{"compound": "tetragonal BaWO4", "system": "Mn replacing W, 1 in 4", "method": "HSE06", "calculated E_gap (HOMO-LUMO) [eV]": 2.080, "total magnetization of the cell [Bohr magnetons]": 1, "maximum local spin moment [Bohr magnetons]": 0.947}
{"compound": "InN", "space_group": "F-43m", "system": "Pd substituting for In, 1 in 16", "method": "rev-vdW-DF2", "calculated E_gap (HOMO-LUMO) [eV]": 0.000}
{"compound": "antiperovskite Ba3SnO", "space_group": "Pm-3m", "system": "S substituting for O, 1 in 8", "method": "HSE06", "calculated E_gap (HOMO-LUMO) [eV]": 0.000}
{"compound": "Y4Ge7", "space_group": "P21, monoclinic", "system": "In replacing Ge (site 2 of 7), 1 in 28", "method": "HSE06", "calculated E_gap (HOMO-LUMO) [eV]": 0.000}
{"compound": "In7GaP6As2", "space_group": "Pm, monoclinic", "system": "neutral missing As atom (next to 2 Ga and 2 In), 32-atom cell", "method": "WC", "calculated E_gap (HOMO-LUMO) [eV]": 0.000}
{"compound": "Ru2Ge3", "space_group": "P-4c2, tetragonal", "system": "Fe replacing Ge (5-fold site), 1 in 24", "method": "DSH", "remark": "doubtful: the moment doesn't fit the electron count, so bands are partly filled on this k-mesh", "calculated E_gap (HOMO-LUMO) [eV]": 0.000, "total magnetization of the cell [Bohr magnetons]": 5.25, "maximum local spin moment [Bohr magnetons]": 4.101}
{"compound": "NiB2O4", "space_group": "C2/c, monoclinic", "system": "Br replacing O (site 1 of 2), 6.25% Br", "method": "PBEsol", "remark": "not the ground state", "calculated E_gap (HOMO-LUMO) [eV]": 0.541}
{"compound": "Ba9LaAu4Bi2", "space_group": "C2/m", "system": "middle pair", "method": "HSE06", "calculated E_gap (HOMO-LUMO) [eV]": 0.000}
{"compound": "InGa2TeSe2", "space_group": "P3m1, trigonal", "system": "neutral missing Ga atom (next to 1 In and 3 Te), 48-atom cell", "method": "LDA", "calculated E_gap (HOMO-LUMO) [eV]": 0.000}
{"compound": "RbScTl2Cl6", "space_group": "R3, rhombohedral", "system": "Ni replacing Tl (site 1 of 2), 1 in 6", "method": "SOGGA11-X", "calculated E_gap (HOMO-LUMO) [eV]": 5.149, "total magnetization of the cell [Bohr magnetons]": 1, "maximum local spin moment [Bohr magnetons]": 0.966}
{"compound": "PbBiVO5", "space_group": "P-1, triclinic", "system": "neutral missing vanadium atom, 32-atom cell", "method": "LDA+U", "calculated E_gap (HOMO-LUMO) [eV]": 0.343}
{"compound": "Cs3GeF7", "space_group": "P4/mbm, tetragonal", "system": "neutral interstitial Cs, 44-atom cell", "method": "DD-RSH-CAM", "calculated E_gap (HOMO-LUMO) [eV]": 5.511, "total magnetization of the cell [Bohr magnetons]": 1, "maximum local spin moment [Bohr magnetons]": 0.227}